Calculated properties

1. Hg3Mg3Pd2 [P-62m, no. 189]: r²SCAN average volume per atom 18.7 Å3/atom
2. Hf3N6Sc2Zr [C2/m, no. 12]: r²SCAN Sc 3d partial density of states at the Fermi level per eV per Sc atom 0.31, Hf 5d partial density of states at the Fermi level per eV per Hf atom 0.39, Zr 4d partial density of states at the Fermi level per eV per Zr atom 0.64, N 2p partial density of states at the Fermi level per eV per N atom 0.087
3. AlGe2La2 [C2/m, no. 12]: r²SCAN shear modulus of elasticity 42.7 GPa, E-modulus 105 GPa, Poisson's ratio (μ) 0.23, ρ 5.87 g cm⁻³, bulk modulus B 65.3 GPa, A^U 0.66
4. CuDy2Ge6 [Amm2, no. 38]: r²SCAN unscreened free-carrier plasma energy ħω_p 3.96 eV, smallest eigenvalue of the unscreened plasma frequency tensor 2.89 eV, lowest-energy plasmon 16.09 eV, −ε_1/ε_2 at 633 nm 0.23, absorptance averaged over the solar spectrum in the opaque limit 36 %, T_vis of a 10 nm film 21 %